Q: What does r2SCAN give for monoclinic NiP4 (C2/m)?
A: The ratio of absorption cross-section to particle volume for a small sphere suspended in water at wavelengths of 400 to 700 nm is 17 μm²/μm³ and the ratio of absorption cross-section to particle volume for a small sphere suspended in water at wavelengths of 700 to 1350 nm is 7.8 μm²/μm³.

Task: estimate the r2SCAN result for monoclinic Y2RhZn2 (C2/c).
Answer: ratio of absorption cross-section to particle volume for a small sphere suspended in water at wavelengths of 400 to 700 nm 18 μm²/μm³ and ratio of absorption cross-section to particle volume for a small sphere suspended in water at wavelengths of 700 to 1350 nm 5.6 μm²/μm³

Q: What does r2SCAN give for hexagonal Ti2Si (P63/mmc)?
A: The ratio of absorption cross-section to particle volume for a small sphere suspended in water at wavelengths of 400 to 700 nm is 14 μm²/μm³ and the ratio of absorption cross-section to particle volume for a small sphere suspended in water at wavelengths of 700 to 1350 nm is 4.5 μm²/μm³.

Q: What does r2SCAN give for tetragonal Pt9InAl2 (P4/mmm)?
A: The ratio of absorption cross-section to particle volume for a small sphere suspended in water at wavelengths of 400 to 700 nm is 10 μm²/μm³ and the ratio of absorption cross-section to particle volume for a small sphere suspended in water at wavelengths of 700 to 1350 nm is 3.9 μm²/μm³.

Q: What does r2SCAN give for orthorhombic Ag3Cd4 (Immm)?
A: The ratio of absorption cross-section to particle volume for a small sphere suspended in water at wavelengths of 400 to 700 nm is 13 μm²/μm³ and the ratio of absorption cross-section to particle volume for a small sphere suspended in water at wavelengths of 700 to 1350 nm is 2.7 μm²/μm³.

Task: estimate the r2SCAN result for tetragonal SrAuZn2Si (I4mm).
Answer: ratio of absorption cross-section to particle volume for a small sphere suspended in water at wavelengths of 400 to 700 nm 14 μm²/μm³ and ratio of absorption cross-section to particle volume for a small sphere suspended in water at wavelengths of 700 to 1350 nm 8.3 μm²/μm³

Q: What does r2SCAN give for YCu5Zn7 (Imm2)?
A: The ratio of absorption cross-section to particle volume for a small sphere suspended in water at wavelengths of 400 to 700 nm is 22 μm²/μm³ and the ratio of absorption cross-section to particle volume for a small sphere suspended in water at wavelengths of 700 to 1350 nm is 2.7 μm²/μm³.

Task: estimate the r2SCAN result for tetragonal Rh4PdAl5 (P4/mmm).
Answer: ratio of absorption cross-section to particle volume for a small sphere suspended in water at wavelengths of 400 to 700 nm 23 μm²/μm³ and ratio of absorption cross-section to particle volume for a small sphere suspended in water at wavelengths of 700 to 1350 nm 6.5 μm²/μm³

Q: What does r2SCAN give for CrCo2Os (Cmcm)?
A: The ratio of absorption cross-section to particle volume for a small sphere suspended in water at wavelengths of 400 to 700 nm is 6.6 μm²/μm³ and the ratio of absorption cross-section to particle volume for a small sphere suspended in water at wavelengths of 700 to 1350 nm is 2.4 μm²/μm³.

Q: What does r2SCAN give for tetragonal Sr2RhZn5 (I4mm)?
A: The ratio of absorption cross-section to particle volume for a small sphere suspended in water at wavelengths of 400 to 700 nm is 29 μm²/μm³ and the ratio of absorption cross-section to particle volume for a small sphere suspended in water at wavelengths of 700 to 1350 nm is 5.3 μm²/μm³.

Task: estimate the r2SCAN result for half-Heusler VCoSb.
Answer: ratio of absorption cross-section to particle volume for a small sphere suspended in water at wavelengths of 400 to 700 nm 9.1 μm²/μm³ and ratio of absorption cross-section to particle volume for a small sphere suspended in water at wavelengths of 700 to 1350 nm 3.4 μm²/μm³

Q: What does r2SCAN give for orthorhombic FeNiPd4 (Cmmm)?
A: The ratio of absorption cross-section to particle volume for a small sphere suspended in water at wavelengths of 400 to 700 nm is 14 μm²/μm³ and the ratio of absorption cross-section to particle volume for a small sphere suspended in water at wavelengths of 700 to 1350 nm is 3.5 μm²/μm³.

Q: What does r2SCAN give for B2 GdCu?
A: The ratio of absorption cross-section to particle volume for a small sphere suspended in water at wavelengths of 400 to 700 nm is 24 μm²/μm³ and the ratio of absorption cross-section to particle volume for a small sphere suspended in water at wavelengths of 700 to 1350 nm is 6.3 μm²/μm³.

Task: estimate the r2SCAN result for hexagonal NbNiGa (P63/mmc).
Answer: ratio of absorption cross-section to particle volume for a small sphere suspended in water at wavelengths of 400 to 700 nm 13 μm²/μm³ and ratio of absorption cross-section to particle volume for a small sphere suspended in water at wavelengths of 700 to 1350 nm 4.2 μm²/μm³

Task: estimate the r2SCAN result for hexagonal Y2CBi (P63/mmc).
Answer: ratio of absorption cross-section to particle volume for a small sphere suspended in water at wavelengths of 400 to 700 nm 23 μm²/μm³ and ratio of absorption cross-section to particle volume for a small sphere suspended in water at wavelengths of 700 to 1350 nm 5.6 μm²/μm³

Task: estimate the r2SCAN result for tetragonal YIr4Sn6 (I-42m).
Answer: ratio of absorption cross-section to particle volume for a small sphere suspended in water at wavelengths of 400 to 700 nm 8.0 μm²/μm³ and ratio of absorption cross-section to particle volume for a small sphere suspended in water at wavelengths of 700 to 1350 nm 5.3 μm²/μm³

Task: estimate the r2SCAN result for SrRh2GeP (I4mm).
Answer: ratio of absorption cross-section to particle volume for a small sphere suspended in water at wavelengths of 400 to 700 nm 20 μm²/μm³ and ratio of absorption cross-section to particle volume for a small sphere suspended in water at wavelengths of 700 to 1350 nm 7.2 μm²/μm³

Task: estimate the r2SCAN result for orthorhombic V3Ru (Cmcm).
Answer: ratio of absorption cross-section to particle volume for a small sphere suspended in water at wavelengths of 400 to 700 nm 8.8 μm²/μm³ and ratio of absorption cross-section to particle volume for a small sphere suspended in water at wavelengths of 700 to 1350 nm 3.2 μm²/μm³

Task: estimate the r2SCAN result for monoclinic Ca3Au4Sb2 (C2/m).
Answer: ratio of absorption cross-section to particle volume for a small sphere suspended in water at wavelengths of 400 to 700 nm 18 μm²/μm³ and ratio of absorption cross-section to particle volume for a small sphere suspended in water at wavelengths of 700 to 1350 nm 6.1 μm²/μm³

Task: estimate the r2SCAN result for hexagonal Sc6Sb2P (P-62m).
Answer: ratio of absorption cross-section to particle volume for a small sphere suspended in water at wavelengths of 400 to 700 nm 17 μm²/μm³ and ratio of absorption cross-section to particle volume for a small sphere suspended in water at wavelengths of 700 to 1350 nm 5.8 μm²/μm³

Task: estimate the r2SCAN result for La2Ni4PtGe3 (P-4m2).
Answer: ratio of absorption cross-section to particle volume for a small sphere suspended in water at wavelengths of 400 to 700 nm 21 μm²/μm³ and ratio of absorption cross-section to particle volume for a small sphere suspended in water at wavelengths of 700 to 1350 nm 6.3 μm²/μm³

Task: estimate the r2SCAN result for orthorhombic YSc2Ag4Si4 (Immm).
Answer: ratio of absorption cross-section to particle volume for a small sphere suspended in water at wavelengths of 400 to 700 nm 13 μm²/μm³ and ratio of absorption cross-section to particle volume for a small sphere suspended in water at wavelengths of 700 to 1350 nm 5.0 μm²/μm³

Task: estimate the r2SCAN result for orthorhombic MoCrB (Pnma).
Answer: ratio of absorption cross-section to particle volume for a small sphere suspended in water at wavelengths of 400 to 700 nm 11 μm²/μm³ and ratio of absorption cross-section to particle volume for a small sphere suspended in water at wavelengths of 700 to 1350 nm 4.5 μm²/μm³

Q: What does r2SCAN give for Sr6Au5P (Immm)?
A: The ratio of absorption cross-section to particle volume for a small sphere suspended in water at wavelengths of 400 to 700 nm is 29 μm²/μm³ and the ratio of absorption cross-section to particle volume for a small sphere suspended in water at wavelengths of 700 to 1350 nm is 11 μm²/μm³.

Q: What does r2SCAN give for cubic LaAuInGa (F-43m)?
A: The ratio of absorption cross-section to particle volume for a small sphere suspended in water at wavelengths of 400 to 700 nm is 20 μm²/μm³ and the ratio of absorption cross-section to particle volume for a small sphere suspended in water at wavelengths of 700 to 1350 nm is 3.2 μm²/μm³.

Task: estimate the r2SCAN result for monoclinic Mg2HfPd8 (C2/m).
Answer: ratio of absorption cross-section to particle volume for a small sphere suspended in water at wavelengths of 400 to 700 nm 15 μm²/μm³ and ratio of absorption cross-section to particle volume for a small sphere suspended in water at wavelengths of 700 to 1350 nm 4.8 μm²/μm³

Task: estimate the r2SCAN result for rock-salt lutetium monoselenide.
Answer: ratio of absorption cross-section to particle volume for a small sphere suspended in water at wavelengths of 400 to 700 nm 56 μm²/μm³ and ratio of absorption cross-section to particle volume for a small sphere suspended in water at wavelengths of 700 to 1350 nm 3.6 μm²/μm³

Task: estimate the r2SCAN result for RhPdCuGa (F-43m).
Answer: ratio of absorption cross-section to particle volume for a small sphere suspended in water at wavelengths of 400 to 700 nm 18 μm²/μm³ and ratio of absorption cross-section to particle volume for a small sphere suspended in water at wavelengths of 700 to 1350 nm 5.6 μm²/μm³

Task: estimate the r2SCAN result for orthorhombic ScNbB4 (Immm).
Answer: ratio of absorption cross-section to particle volume for a small sphere suspended in water at wavelengths of 400 to 700 nm 16 μm²/μm³ and ratio of absorption cross-section to particle volume for a small sphere suspended in water at wavelengths of 700 to 1350 nm 4.9 μm²/μm³

Task: estimate the r2SCAN result for cubic La6Mg23Ru (Fm-3m).
Answer: ratio of absorption cross-section to particle volume for a small sphere suspended in water at wavelengths of 400 to 700 nm 16 μm²/μm³ and ratio of absorption cross-section to particle volume for a small sphere suspended in water at wavelengths of 700 to 1350 nm 3.6 μm²/μm³

Q: What does r2SCAN give for trigonal ZrNb3Ga2C2 (P3m1)?
A: The ratio of absorption cross-section to particle volume for a small sphere suspended in water at wavelengths of 400 to 700 nm is 12 μm²/μm³ and the ratio of absorption cross-section to particle volume for a small sphere suspended in water at wavelengths of 700 to 1350 nm is 5.3 μm²/μm³.

Task: estimate the r2SCAN result for Ta3Nb2B6 (Cmmm).
Answer: ratio of absorption cross-section to particle volume for a small sphere suspended in water at wavelengths of 400 to 700 nm 14 μm²/μm³ and ratio of absorption cross-section to particle volume for a small sphere suspended in water at wavelengths of 700 to 1350 nm 5.2 μm²/μm³